Calculated properties

[DFT-r2SCAN] a-InZnO (In:Zn = 2:1), O atom (bonded to 2 In and 1 Zn; 3.46 Å from the defect) at interstitial H (charge +1; as a hydroxyl; nearest metals Zn at 2.4 Å, In at 2.5 Å, Zn at 2.5 Å, In at 2.9 Å and Zn at 3.1 Å) (remark: such values missed their lab check; a learned potential made the glass): C_Q(¹⁷O) = -4.32 MHz, EFG asymmetry parameter η = 0.74
[HSE06 on r2SCAN geometries] a-GaZnO (Ga:Zn = 1:1), O atom (bonded to 1 Ga and 3 Zn at 1.91 to 2.04 Å), pristine, quenched model 3 (remark: such values missed their lab check; a learned potential made the glass): C_Q(¹⁷O) = -1.97 MHz
[HSE06 on r2SCAN geometries] amorphous In-Zn oxide (In:Zn = 1:3), O atom (bonded to 3 In and 1 Zn at 1.98 to 2.26 Å), defect-free, quenched sample 7 (remark: such values missed their lab check; a learned potential made the glass; the sign means little, as η is near 1): C_Q(¹⁷O) = 2.40 MHz
[HSE06 on r2SCAN geometries] amorphous In-Zn oxide (In:Zn = 1:2), O atom (bonded to 2 In and 2 Zn at 1.99 to 2.16 Å) (the lower in coupling of 2 such), defect-free, quenched sample 3 (remark: such values missed their lab check; a learned potential made the glass): C_Q(¹⁷O) = 1.27 MHz
[DFT-r2SCAN] a-GaZnO (Ga:Zn = 1:5), O atom (bonded to 4 Zn at 1.91 to 2.49 Å), pristine, quenched model 7 (remark: such values missed their lab check; a learned potential made the glass): C_Q(¹⁷O) = -4.41 MHz, EFG asymmetry parameter η = 0.44
[DFT-r2SCAN] non-crystalline Ga2O3, O atom (bonded to 3 Ga; 3.75 Å from the defect) at an O vacancy (charge 0; the missing O was bonded to 3 Ga; nearest metals Ga at 1.4 Å, Ga at 1.5 Å, Ga at 2.3 Å, Ga at 3.3 Å and Ga at 3.3 Å) (remark: such values missed their lab check; a learned potential made the glass): C_Q(¹⁷O) = 4.18 MHz, EFG asymmetry parameter η = 0.11
[DFT-r2SCAN] amorphous indium gallium zinc oxide with an atomic ratio of In:Ga:Zn = 1:2:1, O atom (bonded to 2 In and 1 Zn; to 3 In and 1 Zn without the defect; 2.49 Å from the defect) at an O vacancy (charge +2; the missing O was bonded to 1 In, 2 Ga and 1 Zn; nearest metals In at 2.2 Å, Ga at 2.3 Å, Ga at 2.3 Å, Zn at 2.4 Å and Ga at 3.2 Å) (remark: such values missed their lab check; a learned potential made the glass; includes a lasting rearrangement of the glass): C_Q(¹⁷O) = 4.22 MHz, EFG asymmetry parameter η = 0.48
[HSE06 on r2SCAN geometries] a-InZnO (In:Zn = 1:5), O atom (bonded to 4 Zn at 1.95 to 2.01 Å), pristine, quenched model 4 (remark: such values missed their lab check; a learned potential made the glass): C_Q(¹⁷O) = -1.25 MHz
[DFT-r2SCAN] amorphous indium gallium zinc oxide with an atomic ratio of In:Ga:Zn = 2:1:2, O atom (bonded to 4 In; 3.81 Å from the defect) at an O vacancy holding one H (charge +1; as H on metal; the missing O was bonded to 1 In, 1 Ga and 1 Zn; nearest metals Ga at 1.9 Å, Zn at 2.2 Å, Zn at 2.7 Å, In at 3.0 Å and Ga at 3.7 Å) (remark: such values missed their lab check; a learned potential made the glass): C_Q(¹⁷O) = -3.14 MHz, EFG asymmetry parameter η = 0.31
[DFT-r2SCAN] a-GaZnO (Ga:Zn = 2:1), O atom (bonded to 1 Ga and 2 Zn; 3.00 Å from the defect) at interstitial H (charge -1; as a hydroxyl; nearest metals Ga at 2.5 Å, Zn at 2.5 Å, Zn at 2.5 Å, Ga at 3.0 Å and Ga at 3.0 Å) (remark: such values missed their lab check; a learned potential made the glass; metals trap two of the electrons; includes a lasting rearrangement of the glass): C_Q(¹⁷O) = -4.37 MHz, EFG asymmetry parameter η = 0.84
[LAK on r2SCAN geometries] a-GaZnO (Ga:Zn = 1:2), O atom (bonded to 4 Zn; 3.34 Å from the defect) at an O vacancy holding one H (charge +1; as H on metal; the missing O was bonded to 4 Zn; nearest metals Zn at 1.7 Å, Zn at 2.0 Å, Zn at 2.2 Å, Zn at 2.7 Å and Zn at 3.2 Å) (remark: such values missed their lab check; a learned potential made the glass): C_Q(¹⁷O) = -2.55 MHz
[LAK on r2SCAN geometries] amorphous indium gallium zinc oxide with an atomic ratio of In:Ga:Zn = 1:1:4, O atom (bonded to 1 Ga and 2 Zn; 3.65 Å from the defect) at an O vacancy holding two H (charge +2; as one H on metal and a hydroxyl; the missing O was bonded to 1 In, 1 Ga and 2 Zn; nearest metals Ga at 1.9 Å, Zn at 2.0 Å, In at 2.6 Å, Ga at 3.3 Å and Zn at 3.5 Å) (remark: such values missed their lab check; a learned potential made the glass; the structure isn't a minimum in HSE06): C_Q(¹⁷O) = 4.36 MHz